{"formula": "tetragonal Hf2Si3C5", "sg": "No. 119", "xc": "rMS-RPBEl", "N(E) within ~0.2 eV of EF [states/eV per atom]": 0.072}
{"formula": "tetragonal Ta5W3", "sg": "No. 123", "case": "uniaxially strained by -2.4% along [001], zero transverse strain", "xc": "r2SCAN", "N(E) within ~0.2 eV of EF [states/eV per atom]": 0.841, "E(ε) − E(0) [meV per atom]": 10.63, "uniaxial stress σ (positive in tension) [GPa]": -8.527}